Computed values

Q: What does r2SCAN-D4/SMD//B3LYP-D4 with no outer waters give for the aqueous reduction [WOF4(H2O)] + H⁺ + e⁻ → [WF4(OH)(H2O)] (remark: the same calculation in ωB97M-V/SMD missed its lab check; the method's mean absolute error on like measurements is 0.26 V)?
A: The E° vs SHE is -0.89 V.

Task: estimate the PBE0-D3(BJ)/SMD//B3LYP-D4 with no outer waters and a literature proton hydration energy result for [CeF4(H2O)4](aq) + e⁻ ⇌ [CeF4(H2O)3]⁻(aq) + H2O (remark: the same calculation in ωB97M-V/SMD missed its lab check; the method's mean absolute error on like measurements is 0.38 V).
Answer: E° vs SHE 0.56 V

Q: What does ωB97M-V/SMD//B3LYP-D4 with 12 explicit outer waters give for the aqueous half-reaction [WO2F2(H2O)2] + H⁺ + e⁻ ⇌ [WOF2(OH)(H2O)2] (remark: the method's mean absolute error on like measurements is 0.19 V)?
A: The E° vs SHE is -0.39 V.

Task: estimate the r2SCAN-D4/SMD//B3LYP-D4 with 12 explicit outer waters result for the aqueous half-reaction [Cu(C5H8NO2)(H2O)3]⁺ + e⁻ → [Cu(C5H8NO2)(H2O)] + 2 H2O (ligand, in any protonation state: L-prolinate) (remark: the method's mean absolute error on like measurements is 0.30 V).
Answer: E° vs SHE -0.40 V

Q: What does DLPNO-CCSD(T)/CBS//B3LYP-D4 plus ωB97M-V/SMD solvation with no outer waters give for the 2H⁺/2e⁻ reduction of [As(C2O4)(OH)4]⁻ to [As(C2O4)(OH)2]⁻ and 2 H2O in water (ligand, in any protonation state: oxalate) (remark: the same calculation in ωB97M-V/SMD missed its lab check; the method's mean absolute error on like measurements is 0.29 V)?
A: The E° vs SHE is 0.70 V.

Task: estimate the PBE0-D3(BJ)/SMD//B3LYP-D4 with no outer waters and a literature proton hydration energy result for the aqueous half-reaction [Co(C10H12N2O8)]⁻ + H2O + e⁻ ⇌ [Co(C10H12N2O8)(H2O)]²⁻ (ligand, in any protonation state: ethylenediaminetetraacetate) (remark: the same calculation in ωB97M-V/SMD missed its lab check; the method's mean absolute error on like measurements is 0.38 V).
Answer: E° vs SHE 0.24 V

Task: estimate the PBE0-D3(BJ)/SMD//B3LYP-D4 with no outer waters and a literature proton hydration energy result for aqueous [VOCl2(H2O)3] + e⁻ = [VCl2(OH)2(H2O)2]⁻ (remark: the same calculation in ωB97M-V/SMD missed its lab check; the method's mean absolute error on like measurements is 0.38 V).
Answer: E° vs SHE -0.04 V

Q: What does LC-ωPBE-D3(BJ)/SMD//B3LYP-D4 with no outer waters and a literature proton hydration energy give for the one-electron reduction of aqueous [Cu(NH2OH)3(H2O)3]²⁺ to [Cu(NH2OH)3]⁺ and 3 H2O (ligand, in any protonation state: hydroxylamine) (remark: the same calculation in ωB97M-V/SMD missed its lab check; the method's mean absolute error on like measurements is 0.44 V)?
A: The E° vs SHE is 0.69 V.

Q: What does ωB97M-V/SMD//B3LYP-D4 with no outer waters give for the 2H⁺/2e⁻ reduction of [GeCl2(OH)3]⁻ to [GeCl2(OH)]⁻ and 2 H2O in water (remark: this method missed its lab check; the method's mean absolute error on like measurements is 0.49 V)?
A: The E° vs SHE is -0.02 V.

Task: estimate the PBE0-D3(BJ)/SMD//B3LYP-D4 with no outer waters result for the aqueous reduction [WF5(OH)] + H⁺ + e⁻ → [WF5(H2O)] (remark: the same calculation in ωB97M-V/SMD missed its lab check; the method's mean absolute error on like measurements is 0.38 V).
Answer: E° vs SHE 0.02 V

Task: estimate the PBE0-D3(BJ)/SMD//B3LYP-D4 with 12 explicit outer waters result for the aqueous half-reaction [WOF(OH)3]⁻ + H2O + H⁺ + e⁻ ⇌ [WF(OH)4(H2O)]⁻ (remark: the method's mean absolute error on like measurements is 0.19 V).
Answer: E° vs SHE -1.01 V

Q: What does ωB97M-V/SMD//B3LYP-D4 with 12 explicit outer waters give for aqueous [WO2Cl2(H2O)2] + e⁻ = [WOCl2(OH)2(H2O)]⁻ (remark: the method's mean absolute error on like measurements is 0.19 V)?
A: The E° vs SHE is 0.01 V.

Task: estimate the ωB97M-V/SMD//B3LYP-D4 with 12 explicit outer waters result for the aqueous redox couple [V(NH3)(H2O)5]³⁺/[V(NH3)(H2O)5]²⁺, written as [V(NH3)(H2O)5]³⁺ + e⁻ ⇌ [V(NH3)(H2O)5]²⁺ (remark: the method's mean absolute error on like measurements is 0.19 V).
Answer: E° vs SHE -0.01 V

Q: What does ωB97M-V/SMD//B3LYP-D4 with 12 explicit outer waters give for the aqueous reduction reaction [WO2F3(H2O)]⁻ + H⁺ + e⁻ ⟶ [WOF3(OH)(H2O)]⁻ (remark: the method's mean absolute error on like measurements is 0.19 V)?
A: The E° vs SHE is -0.32 V.

Task: estimate the ωB97M-V/SMD//B3LYP-D4 with no outer waters and a literature proton hydration energy result for the [Ru(C2H6O7P2)(H2O)4]⁺/⁰ couple in water (ligand, in any protonation state: 1-hydroxyethane-1,1-diphosphonate) (remark: this method missed its lab check; the method's mean absolute error on like measurements is 0.49 V).
Answer: E° vs SHE 0.50 V

Q: What does r2SCAN-D4/SMD//B3LYP-D4 with 12 explicit outer waters give for the reduction [SbOF3(OH)2]²⁻ + 2 H⁺ + 2 e⁻ = [SbF3(OH)2]²⁻ + H2O in aqueous solution (remark: the method's mean absolute error on like measurements is 0.30 V; a structure keeps a stray imaginary mode)?
A: The E° vs SHE is 0.46 V.